Calculated properties

Formula & Space group & Case & Functional & Specific surface energy [J/m2] \\
\hline
BaPt5 & P6/mmm & (11-20) surface & DFT-r2SCAN & 1.50 \\
tetragonal Zn$_{2}$SiSe$_{4}$(001) slab & I$\bar{4}$, #82 & - & DFT-r2SCAN & 0.50 \\
trigonal Sc-Mg-Os compound Sc$_{3}$Mg$_{2}$Os(01$\bar{1}$1) slab & P$\bar{3}$m1, #164 & - & DFT-r2SCAN & 1.17 \\
tetragonal BaRh$_{2}$P$_{2}$ (barium rhodium phosphide) & I4/mmm, #139 & (105) face & DFT-r2SCAN & 0.82 \\
tetragonal CdNi$_{2}$O$_{4}$ (cadmium nickel oxide) & I4$_{1}$/amd, #141 & (001) face & r2SCAN+U+rVV10 & 1.24 \\
cubic Ho-Tl compound Ho$_{3}$Tl(211) slab & Pm$\bar{3}$m, #221 & - & DFT-r2SCAN & 1.15 \\
triclinic RhBi$_{24}$Sb$_{7}$S$_{48}$(111) slab & P1, #1 & - & r2SCAN+rVV10 & 0.31 \\
Ta3Zn3N & Fd-3m & (100) surface & DFT-r2SCAN & 2.54 \\
hexagonal Y-Rh compound YRh$_{2}$(11$\bar{2}$2) slab & P6$_{3}$/mmc, #194 & - & r2SCAN+rVV10 & 2.13 \\
orthorhombic Ho-Ir-Zn compound Ho$_{2}$Ir$_{2}$Zn(112) slab & Immm, #71 & - & DFT-r2SCAN & 1.41 \\
C14 Mg$_{2}$Y(10$\bar{1}$1) slab & - & - & DFT-r2SCAN & 1.01 \\
cubic Fe-Ga compound FeGa$_{4}$(110) slab & Im$\bar{3}$m, #229 & - & DFT-r2SCAN & 1.13 \\